MACE-MPA-0 (machine-learned potential) gives a neutral Te-on-Sn antisite in SnGeSeTe (#160) (28-atom cell, from the pure elements) a formation energy of 1.24 eV. r2SCAN meta-GGA predicts that an Al substitutional on Zn in melilite-type ZnCa2Si2O7 (1 in 4) has a substitution energy E_sub of -1.32 eV.